First-principles data

Crystal & Space group & System & Method & Result \\
\hline
(001) NbMn6FeAs2 surface & P4mm & slab: large & RPBE & adsorption energy of H by RPBE -0.02 eV; adsorption energy of S by RPBE -1.25 eV; adsorption energy of H less that of S by RPBE 1.23 eV \\
YRuSi & P4/nmm & - & DFT (r2SCAN) & density 6.30 g/cm³; energy above competing phases -29 meV/atom; cohesive energy 5.91 eV/atom; states at Fermi level 0.58 per eV per atom \\
(001) Pd4Sb surface & C2/m & - & the study of adsorption in HSE06 (starting from r2SCAN's structures) & adsorption energy of H by HSE06 -0.54 eV; adsorption energy of S by HSE06 -0.30 eV; adsorption energy of H less that of S by HSE06 -0.24 eV \\
Ba2Th3As3S2 & I4/mmm & - & r2SCAN+rVV10 & volume 28.5 Å³/atom \\
BaCd4Al12S21 & Fmm2 & - & DFT (r2SCAN) & shear modulus 22 GPa; Young's modulus 55 GPa \\
Cs2Sn2S3 & P63/mmc & - & r2SCAN+rVV10 & formation energy -0.94 eV/atom \\
Sc5Zr7Ni8Cu4Sn12 & Cm & - & DFT (r2SCAN) & mean energy of a set of vacancies 2.52 eV \\
MoSn15Ge8Si8 & C2 & - & DFT (r2SCAN) & largest atomic moment 1.31 μB; magnetisation 0.00 T; lead of parallel spins over the best other order -11.4 meV per magnetic atom \\
Ca2GeN2 & P42/mbc & - & DFT (r2SCAN) & net magnetic moment 0.00 μB/atom \\
Fe9Co2Cu & P4/mmm & (110) surface & DFT (r2SCAN) & work function 4.80 eV \\
ordered Li2Hg0.5Cd0.5SnS4 & P1 & - & hybrid DFT (HSE06) & calculated band gap 2.78 eV \\
Pd4Zn3Si & P4/mmm & - & DFT-PBEsol & shear modulus 29 GPa; Young's modulus 82 GPa \\